BaCa3Te4 (space group R-3m) / r²SCAN+rVV10 / net spin moment 0.00 μB/atom
RbPbF3 (space group Pnma) / DFT-LDA / calculated bandgap 3.19 eV